Simulation summary

Within PET-OMat-S (machine-learned potential), NiFe (No. 221) (at 2.5 GPa) (remark: without LO-TO splitting) is found to have a top optical phonon of 237 cm-1.
ThSbSe (P4/nmm) was studied in PBEsol, where its elastic constant C33 equals 155.1 GPa, its elastic constant C44 equals 38.26 GPa, its Poisson's ratio (Hill average) equals 0.301, its longitudinal speed of sound in a polycrystal equals 3.902 km/s, its transverse speed of sound in a polycrystal equals 2.082 km/s and its elastic Debye temperature equals 234.4 K.
Within PBE, ScAl2N3 (No. 186) (on the lattice of GaAl2N3) is found to have a calculated smallest direct gap of 3.190 eV.
Within LDA, Be3CS (No. 156) (remark: doubtful) is found to have a mean electron mass of 0.37 m_e.
Within PBEsol, tetratantalum hafnium pentacarbide (No. 12) (-2.4% uniaxial strain along [010]) is found to have a longest distance from Hf to its first shell of neighbours of 2.262 Å and a mean transverse strain of 0.588 %.
Within LDA, GeMo2SnTe6 (R3) is found to have a density of states within about 0.2 eV of the Fermi level of 1.298 states/eV per atom and a largest spin moment on one atom of 0.000 μB.
Within r2SCAN, lithium tetraiodoaluminate (No. 109) (remark: doubtful: it includes the strain energy of another functional's geometry) is found to have an energy of formation of -1.04 eV/atom.
dimolybdenum nitride (No. 166) was studied in PBEsol, where its lattice constant a equals 2.872 Å, its lattice constant c equals 14.77 Å, its density equals 9.727 g/cm³, its mean distance to the nearest neighbour equals 2.126 Å, its shortest distance from Mo to its first shell of neighbours equals 2.126 Å and its longest distance from Mo to its first shell of neighbours equals 2.126 Å. In the lab, Mo2N (phase not stated) shows a density of 9.46 g/cm³.
TiSSe (No. 187) (P-6m2 order with 50% unlike pairs) was studied in GFN1-xTB (tight binding) (remark: doubtful: it relaxed to a cell whose proportions differ from the given one's by over 8%), where its volume equals 18.0 Å³/atom.
K4AgAlSn2 (C2/m) was studied in PET-OMAD-S (machine-learned potential), where its lowest optical phonon at the zone centre (negative if imaginary) equals 29.90 cm⁻¹.
potassium trisulfide (No. 36) (+3% biaxial strain in the (001) plane, other dimensions held) was studied in r2SCAN+D3(BJ)-ATM, where its static permittivity equals 7.0.
Within SevenNet-0 (machine-learned potential), LuCoMnSi2 (No. 119) is found to have an energy of formation of -0.73 eV/atom.
Within PET-OMAD-S (machine-learned potential), NaCl-type tin monosulfide is found to have a longitudinal speed of sound in a polycrystal of 4.239 km/s, a transverse speed of sound in a polycrystal of 2.175 km/s and an elastic Debye temperature of 252.7 K. Experimentally, SnS (Pnma) has a longitudinal speed of sound of 3715 m/s (ultrasonic pulse echo) and a transverse speed of sound of 1701 m/s (ultrasonic pulse echo). Experimentally, SnS (phase not stated) has a Debye temperature of 270 K (80 K).
MgZnSe2 (No. 160) (at 6 GPa) was studied in PET-OMAD-S (machine-learned potential), where its volume equals 22.1 Å³/atom.
Within vdW-DF, Ba2TiZrO6 (No. 123) (remark: doubtful: it includes the strain energy of another functional's geometry) is found to have an energy of formation of -3.45 eV/atom.
Au2Cu (No. 164) (+1.5% biaxial strain in the (0001) plane) was studied in EAM (force field), where its volume equals 15.1 Å³/atom.
zinc-blende aluminum arsenide (+2.4% uniaxial strain along [001]) was studied in GW (G0W0@PBE), where its calculated smallest direct gap equals 2.574 eV. Experimentally, unstrained AlAs (zincblende, F-43m) has a smallest direct gap of 3.0 eV.
Within PBE, iron(III) sulfide (No. 167) (+1.6% biaxial strain in the (0001) plane) is found to have a lattice constant a of 5.929 Å, a lattice constant c of 13.81 Å, a density of 4.926 g/cm³, a mean distance to the nearest neighbour of 2.266 Å, a shortest distance from Fe to its first shell of neighbours of 2.266 Å and a longest distance from Fe to its first shell of neighbours of 2.275 Å. Measurements on unstrained Fe2S3 (phase not stated) find a density of 4.3 g/cm³ (given as specific gravity).
Cd2SnSiO6 (No. 146) was studied in r2SCAN, where its density equals 6.684 g/cm³, its mean distance to the nearest neighbour equals 1.917 Å, its lattice constant a equals 5.211 Å, its lattice constant c equals 14.82 Å and its mean distance from the Cd site to its 6 nearest neighbours equals 2.342 Å.
CoNiGeSi (Pmm2) (-2.4% biaxial strain in the (010) plane) was studied in WC, where its density of states within about 0.2 eV of the Fermi level equals 0.496 states/eV per atom and its mean Fermi velocity equals 3.241 10⁵ m/s.
Within PET-OMat-S (machine-learned potential), hcp yttrium (remark: without LO-TO splitting) is found to have a top optical phonon of 141 cm-1.
half-Heusler ScNiSb (F-43m) was studied in r2SCAN, where its volume equals 18.8 Å³/atom.
Within LDA, Ni3Cu3Sn2 (R-3m) is found to have a density of states within about 0.2 eV of the Fermi level of 0.438 states/eV per atom.
Mn2Ni3Au3 (No. 115) was studied in PBE, where its largest spin moment on one atom equals 4.083 μB.
LiTi2Te4 (No. 227) was studied in PBEsol, where its energy of formation equals -0.69 eV/atom.
Within HSE06@PBE, Mg2Br3I (P3m1) (+1.5% uniaxial strain along [11-20]) is found to have a calculated band gap of 3.93 eV.
ruthenium tetroxide (No. 15) (-1.6% uniaxial strain along [001]) was studied in HSE06@PBE, where its calculated band gap equals 3.66 eV.
Sr2ZrHfO6 (No. 123) was studied in HSE06, where its calculated band gap equals 4.96 eV.
A free-standing 2D crystal of SnSb2Te4 (+1.5% biaxial strain in its plane) was studied in HSE06@PBE, where its ionization energy equals 5.00 eV.
Cd2SSe (No. 115) (-3% biaxial strain in the (001) plane) was studied in PBEsol, where its lowest optical phonon at the zone centre (negative if imaginary) equals 40.81 cm⁻¹.
FePtNi6 (No. 123) was studied in PBEsol, where its density of states within about 0.2 eV of the Fermi level equals 1.249 states/eV per atom, its spin polarisation near the Fermi level equals -61.53 % and its largest spin moment on one atom equals 2.808 μB.
Within PBEsol, Al2AsSb (No. 216) (-1.5% biaxial strain in the (001) plane) is found to have a mean electron mass of 0.10 m_e.